DFT results

| crystal | symmetry | system | functional | remark | result | experiment |
|---|---|---|---|---|---|---|
| Pt2Ta | No. 71 | (010) surface plane, slab thickness = 9.8 Å | MVS | - | density of states within about 0.2 eV of the Fermi level 0.699 states/eV per atom | - |
| ZnMg7O8 | No. 8 | neutral O_{i} defect, 32-atom cell, chemical potentials of the pure elements | SevenNet-l3i5 (machine-learned potential) | - | defect formation energy 1.8 eV | - |
| NaAlSi | P4/nmm | (100) surface, 12.3 Å film | DFT-PBEsol | - | density of states within about 0.2 eV of the Fermi level 0.108 states/eV per atom | - |
| ScAg5 | P4/mmm | Li substituting for Ag (next to 9 Ag and 1 Sc), 1 in 20 | DFT-HSE06 | - | density of states within about 0.4 eV of the Fermi level 0.346 states/eV per atom | - |
| Ir2SrAs2 | No. 139 | - | DFT-PBEsol | - | energy of formation -0.6 eV per atom | - |
| Ba2MgSbO6 | Fm-3m | Mn substituting for Sb, 1 in 4 | DFT-HSE06 | doubtful: the cells may be in different spin or electronic states, so their differences needn't come from the stated change | substitution energy 1.1 eV | - |
| alpha-calcium fluoride | - | (311) surface plane, slab thickness = 16.3 Å | DFT-HSE06 | - | ionization potential 8.8 eV | CaF2 (Fm-3m): ionisation energy 11.96 eV (printed as work function, counted from valence band top) |
| AlMgCa | No. 189 | Ge_{Al} defect (next to 6 Ca and 3 Mg), 1/9 substitution | DFT (LDA) | - | density of states within about 0.4 eV of the Fermi level 0.461 states/eV per atom | - |
| Al2Se5 | No. 12 | - | N12-SX | - | calculated band gap 2.2 eV | - |
| Cu3Ni2Co2 | No. 166 | - | DFT-r2SCAN | - | density of states within about 0.4 eV of the Fermi level 0.738 states/eV per atom; spin polarisation near the Fermi level -63.05 %; largest spin moment on one atom 1.898 μB | - |
| Au5Y | No. 216 | - | DFT (LDA) | - | density of states within about 0.4 eV of the Fermi level 0.493 states/eV per atom | - |
| shcherbinaite (vanadium(V) oxide) | - | Mn_{V} defect, 1/8 substitution | DFT-r2SCAN | - | net spin moment of the cell 2 μB | - |
| OsLaGe3 | No. 107 | (100) surface plane, slab thickness = 4.4 Å | r2SCAN+D3(BJ) | - | surface energy 1.4 J/m² | - |
| Pd3C | No. 167 | - | DFT-r2SCAN | - | density 10.45 g/cm³; mean distance to the nearest neighbour 2.061 Å; lattice constant a 5.068 Å; lattice constant c 14.20 Å; mean distance from Pd to its 2 nearest neighbours 2.061 Å | - |
| Al3In2P3As2 | No. 8 | (010) surface plane, slab thickness = 8.1 Å | DFT-HSE06 | - | mean distance to the nearest neighbour 2.403 Å; distance between the film's outermost nuclei 6.871 Å; shortest distance between two atoms 2.322 Å | - |
| Fe4Pd5 | I4/mmm | (110) surface, 11.3 Å film | optB88-vdW | doubtful: it includes the strain energy of another functional's geometry | surface energy 2.3 J/m² | - |
| Ca2GeS4 | No. 40 | - | DFT-r2SCAN | - | lattice constant a 9.552 Å; lattice constant b 9.921 Å; lattice constant c 6.874 Å | - |
| HfZr2Pd | P4/mmm | Ni substituting for Pd, 1 in 8 | DFT-r2SCAN | - | density of states within about 0.4 eV of the Fermi level 0.922 states/eV per atom | - |
| Zr3Ca2O8 | No. 12 | (100) surface plane, slab thickness = 15.7 Å | SG4 | - | electron affinity 0.7 eV | - |
| InSc4C2S | No. 187 | Zn_{In} defect, 1/4 substitution | DFT-r2SCAN | - | lattice constant a 3.395 Å; lattice constant c 13.55 Å; mean distance from the doped site to its 12 nearest neighbours 3.315 Å; change in volume per atom -0.777 % | - |
| Zn4Cu2Y3 | No. 12 | (001) surface plane, slab thickness = 15.1 Å | PET-MAD-S 1.6 (machine-learned potential) | - | surface energy 1.0 J/m² | - |
| MoTi3C4 | No. 166 | neutral Ti_{Mo} defect, 32-atom cell, chemical potentials of the pure elements | DFT-PBEsol | - | defect formation energy -1.9 eV | - |
| rubidium hydrogen sulfide | No. 160 | (11-20) surface plane, slab thickness = 7.7 Å | MVS | - | calculated band gap 4.0 eV | - |
| CoPdNi2 | P-6m2 | (11-20) surface, 5.1 Å film | DFT-PBEsol | - | work function 4.7 eV | - |